Relaxed structures from a DFT study of these cases:
- C on O's site with added H near the interface of amorphous Al2O3 on amorphous InGa3Zn2O8
- C on O's site near the interface of amorphous Al2O3 on amorphous InGa3Zn2O8

They can include metastable forms and reference structures, such as a clean host or a free molecule. Learned potentials proposed many of the starting structures, and made any amorphous part.

A periodic cell (Al52CGa30In10O157Zn20, charge +4), relaxed in r2SCAN:
270
Lattice="11 0 0 0 11 0 0 0 25.3497" pbc="T T T"
Ga 8.287 3.886 0.219
O 7.787 9.364 0.224
O 0.248 9.893 0.291
In 2.473 3.889 0.419
Zn 7.29 0.26 0.629
O 5.539 7.149 0.618
Zn 3.559 0.69 0.713
Ga 9.529 9.121 0.907
Ga 5.501 5.202 0.953
Ga 3.448 7.318 0.971
O 8.891 5.469 1.079
O 5.762 3.182 1.191
O 3.648 5.443 1.154
In 10.942 6.2 1.218
O 1.514 7.717 1.181
O 8.998 2.829 1.558
O 0.357 1.002 1.735
O 2.943 2.295 1.702
Zn 10.932 2.877 1.655
O 3.275 10.167 1.843
Zn 1.451 9.653 1.878
O 8.948 10.528 2.171
O 6.216 0.346 2.284
O 0.725 4.485 2.314
O 9.822 7.804 2.293
Ga 6.027 2.124 2.631
Zn 8.247 6.455 2.658
O 6 5.499 2.779
O 3.959 7.816 2.762
Ga 10.286 0.39 3.095
O 7.2 8.015 3.094
Zn 8.704 3.774 3.156
Ga 5.604 7.247 3.384
Ga 2.79 2.009 3.478
Ga 3.891 9.935 3.532
In 7.299 10.01 3.518
O 0.374 9.847 3.573
O 4.615 2.599 3.86
O 7.315 2.572 3.865
Zn 4.732 4.628 3.903
O 0.884 6.746 3.864
Ga 10.65 8.101 3.921
Ga 1.186 4.843 4.055
O 8.751 5.318 4.206
Zn 2.744 7.131 4.198
O 2.934 0.402 4.308
O 10.035 1.836 4.256
O 1.705 2.951 4.604
O 3.043 5.223 4.62
O 5.435 9.752 4.56
O 2.957 8.869 5.007
O 8.624 10.712 5.031
Ga 8.309 1.578 5.082
Zn 1.55 10.258 5.066
O 5.208 7.1 5.227
Ga 5.396 2.501 5.555
O 5.899 4.267 5.663
O 10.13 8.165 5.65
Zn 10.815 2.849 5.813
O 0.473 4.758 5.816
O 6.579 1.165 5.898
Ga 4.563 8.718 5.958
In 7.911 4.987 6.079
O 8.761 2.879 6.43
In 2.409 3.984 6.465
Zn 4.888 5.773 6.597
Zn 10.884 6.51 6.567
O 3.992 2.33 6.8
In 9.24 9.67 6.787
O 1.111 10.508 6.873
O 4.401 10.435 7.127
Ga 6.214 10.847 7.085
Zn 2.4 0.9 7.219
O 7.19 9.321 7.315
O 1.098 2.477 7.415
O 9.256 5.852 7.354
O 1.48 7.264 7.463
O 6.518 5.83 7.75
O 4.43 7.918 7.744
O 3.516 5.094 7.764
Ga 1.141 8.978 7.904
O 9.379 0.338 8.202
In 8.31 2.154 8.361
O 10.36 8.873 8.436
O 6.28 1.141 8.522
Ga 4.614 2 8.55
Zn 2.892 6.673 8.677
In 6.454 7.77 8.717
Ga 4.098 9.495 8.733
Zn 9.298 5.067 9.048
O 3.02 1.313 9.117
Ga 0.712 2.581 9.219
O 2.357 9.503 9.241
Ga 6.024 4.871 9.269
O 9.978 3.165 9.357
O 7.593 3.897 9.496
O 4.883 3.439 9.662
O 5.603 9.476 9.777
Ga 9.782 7.934 9.893
Ga 9.851 0.022 9.987
O 5.154 6.324 10.011
O 8.042 7.409 9.956
Zn 6.658 0.017 10.234
O 1.767 3.79 10.193
O 10.385 6.227 10.216
Zn 2.376 0.103 10.442
O 8.305 1.035 10.522
O 0.503 1.051 10.453
O 2.303 7.048 10.661
Ga 3.476 3.616 10.8
O 10.023 9.47 10.98
O 5.073 0.834 11.103
In 0.982 5.466 11.214
In 8.673 3.017 11.302
Zn 7.916 6.614 11.742
Ga 4.532 6.586 11.751
O 3.592 4.963 12.037
Ga 2.143 8.393 11.974
O 2.74 10.141 12.011
C 4.92 1.577 12.089
O 10.571 3.345 12.104
O 3.846 2.309 12.174
O 8.119 4.772 12.204
Ga 0.33 1.658 12.338
O 6.148 7.08 12.438
O 10.157 0.408 12.903
Ga 9.94 9.408 12.937
O 3.631 7.719 12.963
O 8.505 8.152 12.975
O 0.586 8.313 13.031
O 0.567 5.546 13.217
Zn 4.245 9.801 13.188
O 8.046 2.146 13.497
Ga 6.21 1.952 13.571
O 1.179 2.475 13.745
Zn 4.136 4.159 13.707
Ga 6.794 8.26 13.683
O 6.026 3.773 13.774
Al 0.033 3.965 13.841
Al 7.805 4.218 13.846
O 6.101 10.043 13.808
Al 0.628 6.987 14.241
Ga 9.322 0.8 14.657
O 9.436 4.074 14.652
O 9.625 9.924 14.728
O 7.461 5.689 14.834
O 3.365 9.323 14.869
O 4.182 5.725 15.039
Al 3.734 7.543 15.021
O 5.398 1.39 15.177
O 2.062 6.773 15.179
O 5.77 7.627 15.18
O 3.239 3.384 15.36
O 10.33 7.158 15.383
Al 6.196 10.828 15.442
Al 1.409 2.415 15.587
O 0.848 4.189 15.554
Al 2.489 5.071 15.736
Al 5.846 5.765 15.664
Al 2.213 10.237 15.727
O 10.442 1.877 15.794
Al 8.782 6.399 15.801
O 7.831 0.357 15.875
O 2.269 0.932 15.909
Al 9.979 8.852 16.088
Al 4.684 2.715 16.191
O 8.294 8.106 16.214
O 0.709 9.475 16.183
Al 9.653 3.455 16.389
O 5.745 4.106 16.518
O 5.635 9.704 16.646
Al 6.636 8.163 16.795
O 8.014 2.788 16.987
O 8.918 5.091 17
O 3.891 7.647 17.03
O 6.613 6.326 17.261
Al 7.245 4.344 17.434
Al 7.893 1.117 17.499
O 2.506 5.193 17.498
O 2.841 10.164 17.47
O 4.281 1.931 17.683
O 1.521 2.525 17.672
Al 4.283 9.233 17.664
Al 2.654 1.064 17.909
Al 1.068 9.517 17.943
O 10.328 3.414 18.147
Al 2.778 6.812 18.131
O 10.205 9.044 18.191
Al 1.192 4.252 18.348
O 6.504 0.512 18.39
O 9.384 0.75 18.396
O 1.409 7.874 18.373
Al 10.928 1.755 18.492
O 6.833 8.471 18.546
O 0.931 0.185 18.556
O 0.132 5.667 18.582
Al 9.471 4.985 18.957
Al 7.249 6.747 18.993
Al 10.73 7.346 19.043
O 7.507 4.684 19.142
O 8.992 6.786 19.116
Al 5.133 1.475 19.236
O 4.594 9.28 19.421
Al 9.489 10.251 19.37
O 3.351 0.85 19.639
Al 6.414 9.931 19.601
O 3.517 6.677 19.716
O 1.931 4.187 20.037
O 0.494 1.887 20.204
O 6.004 2.755 20.194
O 5.988 6.347 20.165
O 8.033 10.201 20.282
Al 1.035 0.154 20.474
O 2.1 9.698 20.539
O 5.58 0.309 20.63
Al 6.161 4.568 20.56
Al 4.893 7.711 20.577
O 9.834 4.648 20.678
Al 3.791 10.421 20.725
Al 2.987 5.415 20.82
O 0.147 7.432 20.754
O 10.504 10.304 20.768
Al 1.347 2.984 21.231
O 6.259 8.758 21.228
O 4.4 4.5 21.374
Al 1.716 8.128 21.528
Al 6.62 1.617 21.565
Al 0.091 5.753 21.589
O 3.643 8.254 21.794
O 8.295 2.304 21.948
O 1.871 6.242 21.9
Al 7.638 9.601 21.918
O 7.214 4.811 22.04
Al 8.874 4.142 22.09
O 2.717 2.402 22.239
O 1.037 0.409 22.263
O 0.51 3.981 22.383
O 3.894 10.889 22.527
Al 10.649 10.188 22.597
Al 4.166 3.313 22.664
O 9.119 9.04 22.723
O 7.025 0.089 22.768
O 9.822 5.918 22.85
O 5.633 2.354 22.87
O 0.854 8.834 23.03
Al 2.491 0.81 23.069
O 5.039 6.416 23.231
Al 6.588 5.751 23.407
Al 4.22 7.908 23.424
Al 9.293 7.434 23.539
Al 5.381 10.807 23.525
Al 8.716 1.687 23.574
O 10.026 0.516 23.905
O 9.301 3.546 23.897
O 7.593 7.116 23.963
O 5.456 9.103 24.017
Al 0.066 3.977 24.053
O 4.058 3.438 24.426
O 2.93 8.021 24.609
O 2.136 0.523 24.728
Al 5.716 2.563 24.767
O 6.644 4.582 24.796
Al 1.095 8.393 24.775
O 7.527 1.927 24.878
O 5.193 0.791 24.986
O 0.925 5.18 24.986
O 10.3 7.71 24.978
Al 6.606 8.18 25.018
O 0.583 2.607 25.055
Al 0.43 0.748 25.243

A periodic cell (Al52CGa30In10O157Zn20, charge +2), relaxed in r2SCAN:
270
Lattice="11 0 0 0 11 0 0 0 25.3497" pbc="T T T"
O 7.797 9.39 0.22
Ga 8.28 3.933 0.26
O 0.253 9.92 0.275
In 2.477 3.921 0.463
Zn 7.455 0.329 0.633
O 5.511 7.217 0.632
Zn 3.561 0.684 0.726
Ga 9.546 9.114 0.905
Ga 5.494 5.261 0.981
Ga 3.434 7.383 0.996
O 8.925 5.49 1.122
O 5.782 3.233 1.2
O 3.642 5.496 1.153
In 10.974 6.212 1.25
O 1.5 7.747 1.178
O 9 2.853 1.579
O 2.992 2.308 1.703
Zn 10.938 2.863 1.726
O 3.308 10.042 1.693
O 0.369 0.987 1.781
Zn 1.437 9.716 1.888
O 8.995 10.571 2.098
O 6.27 0.408 2.197
O 0.798 4.471 2.321
O 9.864 7.816 2.305
Ga 6.071 2.161 2.634
Zn 8.287 6.442 2.731
O 6.012 5.551 2.796
O 3.936 7.794 2.818
O 7.243 8.015 3.038
Ga 10.292 0.359 3.175
Zn 8.756 3.762 3.224
Ga 5.631 7.312 3.424
Ga 3.888 9.81 3.419
In 7.316 10.032 3.405
Ga 2.88 2.027 3.489
O 0.42 9.84 3.618
O 4.688 2.605 3.895
O 7.363 2.562 3.884
O 0.958 6.726 3.871
Ga 10.729 8.085 3.926
Zn 4.829 4.649 3.989
O 2.974 0.333 4.095
Ga 1.293 4.808 4.07
O 10.083 1.88 4.274
O 8.796 5.31 4.28
Zn 2.788 7.133 4.394
O 5.476 9.655 4.353
O 1.779 2.921 4.622
O 3.114 5.208 4.704
O 8.713 10.719 4.845
Ga 8.365 1.584 5.123
O 3.025 8.91 5.072
Zn 1.702 10.375 5.116
O 5.235 7.125 5.259
Ga 5.485 2.495 5.607
O 9.987 8.008 5.579
O 5.993 4.279 5.681
O 0.539 4.71 5.8
O 6.683 1.145 5.925
Zn 10.845 2.869 5.883
Ga 4.713 8.818 5.957
In 7.993 4.992 6.192
O 8.847 2.884 6.481
Zn 10.824 6.389 6.505
In 2.466 3.92 6.55
Zn 4.967 5.781 6.637
In 9.186 9.602 6.605
O 0.699 10.448 6.7
O 4.075 2.473 6.801
O 4.646 10.45 6.957
O 1.37 7.309 7.2
Ga 6.42 10.885 7.236
O 7.189 9.214 7.258
O 9.396 5.676 7.538
O 1.109 2.6 7.635
O 6.604 5.878 7.727
Zn 1.585 0.739 7.848
O 3.505 5.243 7.805
O 4.473 8.047 7.772
Ga 0.933 8.945 7.767
O 9.031 0.269 7.922
Zn 2.848 7.05 8.399
Ga 4.55 1.98 8.526
In 8.406 2.182 8.451
O 10.189 8.951 8.499
O 6.289 1.237 8.561
Ga 4.05 9.844 8.646
In 6.343 7.816 8.796
O 2.276 9.359 8.946
O 3.32 0.701 8.988
Ga 6.258 4.766 9.197
Zn 9.55 4.981 9.293
O 4.863 3.506 9.474
O 7.783 3.87 9.485
O 0.475 0.507 9.575
Ga 0.962 2.802 9.591
Ga 9.797 10.781 9.616
O 10.155 3.14 9.847
O 1.744 4.522 9.756
O 5.555 9.663 9.785
Ga 3.585 4.83 9.864
Ga 9.641 7.875 9.914
O 5.212 6.049 10.017
O 7.936 7.255 9.98
Zn 6.575 0.278 10.322
O 8.422 0.951 10.363
O 10.49 6.354 10.38
O 2.834 7.01 10.359
Zn 2.035 10.764 10.404
O 9.79 9.435 10.99
C 1.966 2.098 11.25
In 1.306 5.93 11.283
O 3.092 2.449 11.544
In 8.934 2.624 11.565
Zn 7.725 6.375 11.734
Ga 4.257 6.821 11.666
O 3.139 10.012 11.71
O 5.666 1.057 11.839
O 3.433 5.082 11.882
O 8.298 4.557 12.183
O 5.969 7.206 12.253
Zn 4.844 10.402 12.329
Ga 0.932 1.25 12.787
O 10.073 1.314 12.781
Ga 9.804 9.063 12.794
O 8.406 7.854 13.018
O 0.553 8.242 13.004
O 3.369 7.604 13.121
Ga 2.275 9.171 13.091
O 0.492 5.514 13.189
Ga 6.037 1.996 13.321
O 5.877 3.806 13.543
Zn 4.016 4.33 13.507
O 7.874 2.221 13.635
Ga 6.665 8.221 13.603
O 1.361 10.757 13.744
Al 7.734 4.143 13.812
O 6.163 10.014 13.751
O 1.08 2.737 13.894
Al 0.059 4.125 14.14
Al 0.602 6.951 14.23
O 9.523 10.078 14.309
Ga 9.249 1.013 14.524
O 9.395 4.081 14.663
O 7.379 5.66 14.751
O 3.081 9.293 14.864
O 5.328 1.42 14.994
O 4.118 5.748 15.033
Al 3.648 7.572 14.993
O 5.702 7.636 15.133
O 10.208 7.235 15.243
O 1.963 6.769 15.274
Al 6.18 10.879 15.328
O 3.174 3.456 15.357
Al 1.895 10.451 15.458
Al 5.784 5.794 15.62
Al 1.38 2.55 15.721
Al 8.672 6.46 15.735
Al 9.82 8.992 15.719
O 7.835 0.358 15.841
O 10.379 1.934 15.847
O 0.786 4.332 15.78
Al 2.513 5.124 15.811
O 2.221 1.062 15.998
Al 4.641 2.726 16.087
O 8.206 8.227 16.085
O 0.415 9.671 16.159
Al 9.58 3.486 16.443
O 5.722 4.125 16.432
O 5.545 9.786 16.548
Al 6.539 8.243 16.73
O 8.858 5.15 16.948
O 7.949 2.817 16.991
O 3.889 7.7 17.015
O 6.605 6.381 17.186
Al 7.192 4.386 17.403
O 2.689 10.21 17.394
Al 7.877 1.128 17.467
O 4.279 1.957 17.609
O 2.54 5.251 17.569
Al 4.161 9.346 17.568
O 1.477 2.618 17.729
Al 2.607 1.088 17.869
Al 0.942 9.599 17.876
Al 2.743 6.911 18.119
O 10.246 3.476 18.184
O 1.36 7.95 18.291
O 6.477 0.543 18.354
O 9.336 0.823 18.433
Al 1.163 4.347 18.361
O 10.195 9.113 18.394
Al 10.882 1.827 18.534
O 6.792 8.534 18.477
O 0.873 0.259 18.59
O 0.086 5.743 18.568
Al 7.206 6.816 18.943
Al 9.433 5.055 18.96
Al 10.691 7.441 19.038
O 7.457 4.748 19.108
O 8.943 6.838 19.106
Al 5.113 1.534 19.184
O 4.543 9.36 19.353
Al 9.463 10.337 19.43
Al 6.373 9.989 19.549
O 3.334 0.924 19.59
O 3.445 6.773 19.723
O 1.874 4.277 20.068
O 5.931 6.412 20.105
O 0.46 1.958 20.24
O 5.975 2.817 20.168
O 7.976 10.256 20.275
Al 0.989 0.217 20.5
Al 6.129 4.636 20.539
Al 4.839 7.79 20.526
O 5.546 0.376 20.594
O 2.076 9.778 20.572
O 9.81 4.714 20.677
O 0.149 7.477 20.748
Al 3.767 10.512 20.687
Al 2.952 5.497 20.829
O 10.439 10.431 20.85
O 6.21 8.811 21.183
Al 1.324 3.052 21.253
O 4.37 4.571 21.359
Al 1.698 8.194 21.537
Al 6.587 1.679 21.554
Al 0.072 5.813 21.593
O 3.622 8.289 21.795
O 1.847 6.298 21.94
Al 7.588 9.651 21.9
O 8.271 2.375 21.952
O 7.188 4.886 22.023
Al 8.858 4.229 22.101
O 1.024 0.482 22.296
O 2.705 2.475 22.25
O 0.469 4.031 22.408
O 3.878 10.951 22.504
Al 10.62 10.261 22.64
O 6.972 0.141 22.741
Al 4.153 3.398 22.671
O 9.069 9.097 22.729
O 9.773 5.983 22.829
O 5.628 2.451 22.858
O 0.821 8.889 23.036
Al 2.489 0.874 23.08
O 5.015 6.437 23.254
Al 6.572 5.795 23.42
Al 4.202 7.935 23.421
Al 9.261 7.493 23.542
Al 5.351 10.847 23.521
Al 8.716 1.772 23.572
O 9.996 0.573 23.932
O 9.288 3.608 23.914
O 7.567 7.163 23.973
O 5.441 9.141 24.003
Al 0.061 3.992 24.087
O 4.051 3.506 24.435
O 2.911 8.047 24.599
O 2.127 0.58 24.737
Al 5.695 2.604 24.774
O 6.655 4.647 24.818
Al 1.089 8.424 24.776
O 5.139 0.86 24.943
O 7.518 1.974 24.872
O 0.924 5.202 24.999
O 10.289 7.735 24.973
Al 6.587 8.234 25.03
O 0.556 2.631 25.1
Al 0.427 0.777 25.276

A periodic cell (Al52CGa30In10O157Zn20, charge +2), relaxed in r2SCAN:
270
Lattice="11 0 0 0 11 0 0 0 25.3497" pbc="T T T"
Ga 8.279 3.955 0.245
O 7.792 9.391 0.196
O 0.228 9.931 0.274
In 2.456 3.922 0.413
O 5.532 7.185 0.612
Zn 7.411 0.32 0.658
Zn 3.541 0.725 0.704
Ga 9.518 9.134 0.906
Ga 5.478 5.243 0.957
Ga 3.412 7.361 0.96
O 3.623 5.488 1.123
O 8.879 5.536 1.085
O 5.738 3.224 1.192
In 10.935 6.235 1.24
O 1.485 7.76 1.164
O 8.962 2.89 1.585
O 0.31 1.027 1.744
O 2.927 2.333 1.693
Zn 10.901 2.908 1.683
O 3.234 10.168 1.772
Zn 1.397 9.711 1.886
O 8.916 10.584 2.116
O 6.2 0.391 2.208
O 0.718 4.513 2.32
O 9.808 7.838 2.307
Ga 5.99 2.147 2.629
Zn 8.232 6.455 2.718
O 3.914 7.849 2.732
O 5.957 5.549 2.783
Ga 10.223 0.424 3.123
O 7.188 8.052 3.054
Zn 8.68 3.746 3.252
Ga 5.574 7.319 3.351
Ga 2.758 2.055 3.474
Ga 3.825 9.94 3.478
In 7.24 10.057 3.478
O 0.321 9.881 3.581
O 0.88 6.771 3.838
O 7.267 2.542 3.887
O 4.588 2.599 3.878
Zn 4.746 4.636 3.939
Ga 10.642 8.12 3.943
Ga 1.193 4.866 4.07
O 2.849 0.411 4.212
O 9.979 1.905 4.245
Zn 2.745 7.162 4.224
O 8.668 5.319 4.271
O 5.381 9.794 4.454
O 1.688 2.997 4.603
O 3.042 5.256 4.634
O 8.61 10.744 4.937
O 2.914 8.919 4.981
Zn 1.523 10.306 5.084
Ga 8.267 1.601 5.156
O 5.131 7.223 5.17
Ga 5.345 2.49 5.599
O 5.837 4.269 5.687
O 10.085 8.156 5.664
Zn 10.735 2.916 5.835
O 0.46 4.789 5.825
O 6.566 1.197 6.007
Ga 4.528 8.844 5.975
In 7.826 5.019 6.194
O 8.741 2.92 6.455
In 2.381 4.013 6.529
Zn 4.793 5.904 6.48
Zn 10.803 6.478 6.634
In 9.121 9.658 6.723
O 3.906 2.351 6.821
O 1.017 10.483 6.876
O 4.417 10.497 7.02
Ga 6.225 10.877 7.24
Zn 2.239 0.897 7.334
O 7.096 9.28 7.25
O 1.038 2.497 7.403
O 9.204 5.858 7.444
O 1.349 7.235 7.538
O 6.371 6.042 7.643
O 3.554 5.177 7.735
O 4.266 8.078 7.766
Ga 1.02 8.956 7.936
O 9.104 0.365 8.009
In 8.154 2.223 8.447
O 10.218 9.023 8.524
O 6.208 1.163 8.634
Ga 4.557 1.984 8.552
Zn 2.882 6.757 8.736
Ga 3.932 9.776 8.738
In 6.255 7.871 8.774
Ga 5.694 4.917 9.022
O 3.253 0.815 9.079
O 7.307 4.026 9.112
Ga 0.481 2.666 9.175
Zn 8.99 5.117 9.187
O 2.203 9.417 9.272
O 9.777 3.233 9.479
O 4.676 3.436 9.629
O 5.49 9.653 9.728
Ga 9.761 10.936 9.741
O 1.683 3.918 9.865
O 4.966 6.366 9.949
Ga 9.609 7.944 9.911
O 0.358 0.947 9.975
O 7.874 7.395 9.968
O 10.169 6.256 10.346
O 8.303 1.003 10.443
Zn 2.025 0.029 10.48
Zn 6.458 0.18 10.496
O 2.187 6.953 10.679
Ga 3.257 3.476 10.792
O 9.863 9.493 10.998
In 0.827 5.385 11.191
In 9.055 2.601 11.617
Zn 7.917 6.34 11.683
Ga 4.494 6.439 11.749
O 2.844 10.041 11.881
C 2.772 1.986 12.049
O 3.583 4.813 12.026
Ga 2.227 8.328 11.953
O 5.567 0.735 12.062
O 10.944 3.475 12.051
O 8.215 4.481 12.126
Ga 0.782 1.72 12.443
O 6.156 6.86 12.412
O 10.173 0.92 12.778
Ga 9.878 9.163 12.835
O 3.485 1.744 13.004
O 3.61 7.55 12.965
O 8.526 7.875 12.983
O 0.622 8.329 13.001
Zn 4.416 10.299 13.012
O 0.671 5.602 13.275
Ga 6.142 1.829 13.368
O 8.011 2.114 13.616
O 5.976 3.643 13.615
Ga 6.775 8.131 13.594
Zn 4.123 4.139 13.726
Al 7.783 4.084 13.8
Al 0.109 4.053 13.906
O 6.269 9.896 13.859
O 1.111 2.594 14.02
Al 0.715 7.046 14.246
O 9.677 10.001 14.468
Ga 9.385 0.921 14.579
O 9.471 4.054 14.621
O 3.428 9.417 14.713
O 7.449 5.593 14.785
Al 3.78 7.603 14.869
O 4.176 5.723 15.011
O 5.467 1.33 15.098
O 5.772 7.581 15.144
O 2.107 6.875 15.255
O 10.34 7.215 15.306
O 3.252 3.416 15.429
Al 6.329 10.793 15.394
Al 5.837 5.761 15.633
Al 2.269 10.273 15.647
Al 1.443 2.499 15.744
O 0.841 4.307 15.733
Al 8.794 6.403 15.69
Al 2.53 5.14 15.779
O 7.96 0.31 15.896
O 10.446 1.878 15.932
Al 9.959 8.926 15.891
O 2.282 0.965 15.952
Al 4.741 2.668 16.115
O 8.295 8.137 16.102
O 0.688 9.562 16.09
Al 9.699 3.498 16.39
O 5.779 4.09 16.455
O 5.68 9.725 16.617
Al 6.639 8.167 16.738
O 8.047 2.819 16.984
O 8.948 5.138 16.953
O 3.969 7.678 17.036
O 6.643 6.329 17.216
Al 7.271 4.378 17.384
O 2.854 10.155 17.413
Al 7.955 1.139 17.476
O 2.57 5.249 17.543
O 4.338 1.912 17.631
Al 4.322 9.271 17.628
O 1.565 2.569 17.7
Al 2.689 1.067 17.873
Al 1.045 9.562 17.852
Al 2.811 6.891 18.111
O 10.356 3.469 18.165
O 10.221 9.095 18.189
Al 1.2 4.32 18.314
O 1.422 7.936 18.324
O 6.559 0.535 18.376
O 9.405 0.798 18.442
O 0.963 0.213 18.533
Al 10.947 1.79 18.462
O 6.854 8.487 18.502
O 0.144 5.731 18.56
Al 9.492 5.036 18.932
Al 7.261 6.768 18.954
Al 10.742 7.411 19.005
O 7.519 4.725 19.105
O 9.001 6.828 19.102
Al 5.177 1.499 19.193
O 4.62 9.326 19.399
Al 9.508 10.281 19.366
O 3.389 0.883 19.601
Al 6.443 9.956 19.56
O 3.502 6.747 19.724
O 1.905 4.245 20.037
O 5.986 6.381 20.125
O 0.513 1.91 20.186
O 6.015 2.793 20.172
O 8.049 10.209 20.273
Al 1.047 0.182 20.456
Al 6.168 4.607 20.529
O 5.607 0.345 20.607
Al 4.896 7.752 20.554
O 2.132 9.747 20.552
O 9.838 4.699 20.661
O 0.174 7.476 20.723
Al 3.819 10.475 20.7
Al 2.98 5.463 20.803
O 10.519 10.332 20.766
Al 1.336 3.025 21.216
O 6.265 8.781 21.214
O 4.398 4.543 21.347
Al 1.732 8.171 21.516
Al 6.619 1.661 21.555
Al 0.094 5.802 21.563
O 3.655 8.278 21.794
O 8.297 2.352 21.945
O 1.869 6.275 21.906
Al 7.633 9.637 21.906
O 7.215 4.858 22.02
Al 8.882 4.198 22.078
O 2.715 2.447 22.222
O 1.038 0.45 22.252
O 0.484 4.003 22.382
O 3.902 10.937 22.507
Al 4.164 3.364 22.647
Al 10.653 10.232 22.588
O 9.116 9.084 22.718
O 7.013 0.127 22.755
O 9.819 5.969 22.824
O 5.641 2.422 22.853
O 0.849 8.87 23.02
Al 2.493 0.852 23.056
O 5.032 6.434 23.239
Al 6.585 5.778 23.402
Al 4.219 7.93 23.421
Al 9.285 7.477 23.531
Al 5.376 10.84 23.525
Al 8.713 1.748 23.573
O 10.017 0.568 23.895
O 9.283 3.604 23.904
O 7.586 7.147 23.949
O 5.449 9.134 24.011
Al 0.052 4.014 24.056
O 4.046 3.49 24.409
O 2.916 8.05 24.593
O 2.112 0.578 24.713
Al 5.702 2.6 24.763
O 6.639 4.618 24.798
Al 1.079 8.429 24.767
O 5.14 0.854 24.946
O 7.519 1.957 24.876
O 0.906 5.22 24.987
O 10.288 7.741 24.971
Al 6.603 8.212 25.014
O 0.552 2.649 25.072
Al 0.411 0.79 25.245
